{"formula": "(101) surface of α-cristobalite SiO2 with a single-silanol density of 4.9 nm⁻²", "case": "surface O atom (bonded to Si, and to Si of the adsorbate; level with the adsorbate-free surface's top heavy atom) beside the adsorbed product of the step O-H* + SiH2(NEt2)2 → O-SiH2(NEt2)* + HNEt2, coverage 0.61 per nm²", "xc": "r2SCAN on r2SCAN+rVV10 geometries", "remark": "the product may have lower forms", "Bader charge of O (ground state) [e]": -1.63, "Bader charge of O (with the core hole, counting its charge) [e]": -0.91}